Calculated properties

Crystal & System & Functional & Remark & Result \\
\hline
the reaction Ni(CH3)Cl* → NiCl* + CH3* on Ni(111) & - & optB88-vdW//rev-vdW-DF2 & this method puts whole depositions too far uphill & reaction energy for separately adsorbed reactants and products 0.18 eV \\
clean Si(001)-(2×1) apart from the reaction site & reaction SiHCl2* → SiHCl* + Cl* (decomposition of an adsorbed fragment; the group's Cl moves to a surface Si atom that is three or more bonds from its site, and its Si atom bonds to a surface Si atom that is two bonds from its site) at the two atoms of one dimer (Si-SiHCl2 and Si-H), surface cell area 2.36 nm² & rev-vdW-DF2//r²SCAN+rVV10 & not checked against measurements; a state with two lone dangling bonds may have a lower, spin-polarized form; the reference surface relaxed to a lower form & ΔE_rxn -0.28 eV \\
reaction (Cp)* → cyclo[CCHCHCHCH]* + H* on Sc/Si-terminated ScSi(010) (axes c < a < b) & - & rev-vdW-DF2 & not checked against measurements & reaction energy for separately adsorbed reactants and products 0.44 eV \\
SiH₃Cl* → SiH₂Cl* + H* on Si-terminated PtSi(011) (b < a < c) with 15.8 Si nm⁻² preadsorbed & 1.58 nm² surface supercell & RPBE//rev-vdW-DF2 & not checked against measurements; the surface itself rearranges; the layer rearranges into a lower form than its reference; an adsorbed state may be short-lived; the search may have missed a lower arrangement of the layer & reaction energy for separately adsorbed reactants and products -1.04 eV \\
amorphous Si3N4 with 4.3 NH2 and 4.3 NH per nm² & reaction N-H* + InMe3 → N-InMe2* + CH4 (first ligand exchange), 1.16 nm² surface cell & HSE06-D3(BJ)//r²SCAN+rVV10 & not checked against measurements; its edge-sharing tetrahedra may be unusually reactive; one patch of a glass that a learned potential made & overall reaction energy ΔE (isolated reactants → isolated products) -1.58 eV; net energy change for adsorption plus surface reaction, starting from separated reactants and excluding product desorption -1.80 eV; gaseous product desorption energy 0.23 eV \\
amorphous SiBCN with 8% H (modelled as Si28B24N54C8H10) & reaction B-C + CH3OH → B-OCH3 + H-C of one molecule with one B-C bond, at one 1.65 Å bond picked for a low transition state, with the attacked B bonded to 2 N and 1 C, and the leaving C to 3 B and 1 Si at angles of 103°, 113° and 117° to the bond & rev-vdW-DF2 on r²SCAN+rVV10 geometries & the same calculation in r2SCAN+rVV10 missed its lab check on reaction energies; the glass is a bond-switching model; this glass's gap and easiest reactions may be those of defects & product-state energy with the free molecule plus empty glass as the zero of energy (negative = more stable) -0.97 eV \\
amorphous Ga2O3 & reaction Ga-O + HCl → Ga-Cl + H-O of one molecule with one Ga-O bond, at one 1.79 Å bond picked for a low transition state and for a low product, with the attacked Ga bonded to 4 O, and the leaving O to 2 Ga at an angle of 103° to the bond & r²SCAN on r²SCAN+rVV10 geometries & the same calculation in r2SCAN+rVV10 missed its lab check on reaction energies; a learned potential made the glass; other bonds change too; the search is unsure in glasses with a metal; the molecule falls apart with no barrier; the attacked bond doesn't fully break & product-state energy with the free molecule plus empty glass as the zero of energy (negative = more stable) -1.30 eV \\
reaction Ru(acac)2* → Ru(acac)* + acac* on Al/Ru-terminated RuAl(110) & acac: acetylacetonate & r²SCAN+rVV10//rev-vdW-DF2 & this method puts whole depositions too far uphill; the slab's lower magnetic state isn't used & reaction energy for separately adsorbed reactants and products -0.15 eV \\
decomposition of SiH₃I* into SiH₃* and I* over Si/Ti-terminated TiSi₂(131) in the C54 phase (lattice constants ordered a < b < c) & - & r²SCAN+rVV10//rev-vdW-DF2 & not checked against measurements & reaction energy for separately adsorbed reactants and products -1.26 eV \\
hydrogenated amorphous silicon carbide (a-SiC:H, 42 at.% H, Si₄₀C₄₄H₆₀ cell) & reaction Si-CH3 + CH3OH → Si-OCH3 + CH4 of one molecule with one Si-CH3 bond, minimum from a search over such bonds & PBE0-D3(BJ) on r²SCAN+rVV10 geometries & the same calculation in r2SCAN+rVV10 missed its lab check on reaction energies; the glass is a bond-switching model & ΔEr (free gas + empty glass → reacted glass + free gaseous byproduct, < 0 if favorable) -1.35 eV \\
bare Ta(110) & reaction OH* → O* + H* (ligand's decomposition on a metal; following H2O → OH* + H), 1.23 nm² cell & RPBE//r²SCAN+rVV10 & not checked against measurements & ΔE_rxn -1.50 eV \\
Hf₂Si₂O₅N₂ in the amorphous state & reaction Si-O + NH3 → Si-NH2 + H-O of one molecule with one Si-O bond, minimum from a search over such bonds & r²SCAN on r²SCAN+rVV10 geometries & the same calculation in r2SCAN+rVV10 missed its lab check on reaction energies; a learned potential made the glass; the search is unsure in glasses with a metal & product-state energy with the free molecule plus empty glass as the zero of energy (negative = more stable) 0.10 eV \\
LiF(100) & ligand transfer F* + SiHCl(CH3)2 → Cl* + SiHF(CH3)2, which hands Cl to a top Li atom (originally bonded to 5 F), 1.18 nm² cell & ωB97M-V//r²SCAN+rVV10 & not checked against measurements; the product has a lower form & overall reaction energy, separated reactants to separated products 1.54 eV; E_des of the gaseous product 1.07 eV \\
Al(CH₃)₂Cl₂* → Al(CH₃)₂Cl* + Cl* on Al/Cu-terminated θ-CuAl₂(101) & - & RPBE//rev-vdW-DF2 & this method puts whole depositions too far uphill & reaction energy for separately adsorbed reactants and products -0.28 eV \\
α-cristobalite SiO2(101) with 4.9 NH2 per nm² & etch step (*O)SiF3 + HF(g) + H2O(g) → *OH + H2O(g) + SiF4(g) (HF breaking the last Si-O back bond, with H2O as the proton's relay; once the site has reacted with 2 HF), 1.63 nm² cell & r²SCAN+rVV10 & not checked against measurements; the surface is metastable, as it has a lower form & overall reaction energy (isolated reactants to isolated products) 0.11 eV; reaction energy from separated reactants to separated products at the most favorable site found -0.06 eV; energy of reaction from infinitely separated reactants to surface-bound products prior to desorption -0.91 eV \\
the reaction Me-amd* + O* → CH3NC(CH3)NCH2* + OH* on Co(0001) & Me-amd: N,N'-dimethylacetamidinate & r²SCAN+rVV10//rev-vdW-DF2 & not checked against measurements & reaction energy for separately adsorbed reactants and products 0.25 eV \\
hydrogenation of the surface acac ligand to Hacac* by CH₃CH₂OH*, leaving CH₃CH₂O*, on Pt(111) & Hacac: acetylacetone (enol), acac: acetylacetonate & rev-vdW-DF2 & not checked against measurements & reaction energy for separately adsorbed reactants and products 0.15 eV \\
reaction Al(N(CH3)2)(EtCp)* → Al(EtCp)* + N(CH3)2* on Al-terminated NiAl(100) & - & rev-vdW-DF2 & this method puts whole depositions too far uphill; an adsorbate's ring lies on the surface, and has nearly left its metal & reaction energy for separately adsorbed reactants and products 0.15 eV \\
SiHCl₃* → SiHCl₂* + Cl* step on a NiSi(111) slab with Ni/Si termination and 1.3 iPr-amd per nm² already adsorbed & 1.54 nm² cell, iPr-amd: N,N'-diisopropylacetamidinate & r²SCAN+rVV10//rev-vdW-DF2 & not checked against measurements & reaction energy for separately adsorbed reactants and products -1.51 eV \\
the reaction Al(hfac)Cl* → Al(hfac)* + Cl* on Al/Cu-terminated η2-CuAl(001) (axes b < c < a) & hfac: hexafluoroacetylacetonate & RPBE//rev-vdW-DF2 & this method puts whole depositions too far uphill & reaction energy for separately adsorbed reactants and products 0.52 eV \\
bond cleavage in adsorbed CH₃CH₂CH₂C yielding CH₃CH₂CHC* + H* on the Mo/Si termination of tetragonal MoSi₂(110) & - & r²SCAN+rVV10//rev-vdW-DF2 & not checked against measurements & reaction energy for separately adsorbed reactants and products 0.60 eV \\
CH₃CH(CH₃)NH₂* → CH₃CH(CH₃)NH* + H* on Co/Si-terminated CoSi₂(110) & - & optB88-vdW//rev-vdW-DF2 & not checked against measurements & reaction energy for separately adsorbed reactants and products -0.39 eV \\
surface reaction CHCCHCHCC_ads → CCCHCHCC_ads + H_ads on single-crystal Rh(100) & - & optB88-vdW//rev-vdW-DF2 & not checked against measurements & reaction energy for separately adsorbed reactants and products 0.17 eV \\
otherwise clean GaAs(110) & reaction PHC(CH3)3* → PH* + H* + CH2C(CH3)2(g) (β-hydride elimination; the group's β H atom goes to a surface As atom that is three or more bonds from its site) at two bonded surface atoms (Ga-PHC(CH3)3 and As-H), 1.35 nm² cell & ωB97M-V//r²SCAN+rVV10 & not checked against measurements & ΔE to the non-interacting products (reaction energy) 2.48 eV; energy of reaction to the adsorbed products (desorption not included) 2.10 eV; product desorption energy 0.38 eV \\
SiBrCl₃* → SiCl₃* + Br* elementary reaction on Si-terminated ZrSi₂ ((021) facet, axes c < a < b) & - & RPBE//rev-vdW-DF2 & not checked against measurements & reaction energy for separately adsorbed reactants and products -1.25 eV \\
clean In₂O₃(111) surface of the bixbyite phase & ligand transfer O* + CF4 → O-CF3* + F*, which hands F to a top In atom (originally bonded to 5 O), surface unit cell of 1.78 nm² & ωB97M-V//r²SCAN+rVV10 & not checked against measurements; the ligand ends on another atom & product energy with respect to the separated reactants -2.05 eV \\
hydroxylated (0001) surface of α-Al₂O₃ with a bridging OH density of 15.3 nm⁻² & reaction O-H* + AlBr3 → O-AlBr2* + HBr (first ligand exchange), surface cell area 1.37 nm² & ωB97M-V//r²SCAN+rVV10 & not checked against measurements & reaction energy at the most stable site found, from separated reactants to separated products -1.93 eV \\
F loss from SiFI₂* to give SiI₂* and F* on the Si-terminated (210) facet of HfSi (axis convention b < c < a) & - & optB88-vdW//rev-vdW-DF2 & not checked against measurements & reaction energy for separately adsorbed reactants and products -0.19 eV \\
NO* → N* + O* step on the mixed Hf–N-terminated HfN(100) slab & - & rev-vdW-DF2 & not checked against measurements & reaction energy for separately adsorbed reactants and products -1.18 eV \\
otherwise hydrogen-covered germanium (110) surface & reaction CH3* + H* → CH4(g) (recombinative desorption) at two top atoms that face each other across a trough (Ge-CH3 and Ge-H), surface cell area 1.36 nm² & HSE06-D3(BJ)//r²SCAN+rVV10 & not checked against measurements; a state with two lone dangling bonds may have a lower, spin-polarized form & ΔE to the non-interacting products (reaction energy) 1.34 eV; energy of reaction to the adsorbed products (desorption not included) 1.21 eV; product desorption energy 0.13 eV \\
InGaZnO₄ in the amorphous state & reaction In-O + HCl → In-Cl + H-O of one molecule with one In-O bond, for one 2.12 Å bond chosen for a low-energy transition state, attacked In bonded to 6 O, leaving O bonded to 1 Zn and 2 In at 116° and 138° to that bond & r²SCAN+rVV10 & this method missed its lab check on reaction energies; a learned potential made the glass; other bonds change too; the search is unsure in glasses with a metal; the molecule falls apart with no barrier & product-state energy with the free molecule plus empty glass as the zero of energy (negative = more stable) -0.42 eV \\
splitting of CH₃OH* into CH₃* and OH* on the (0001) face of ruthenium with preadsorbed oxygen at 5.9 × 10¹⁴ cm⁻² & 1.02 nm² surface supercell & optB88-vdW//rev-vdW-DF2 & not checked against measurements & reaction energy for separately adsorbed reactants and products 0.19 eV \\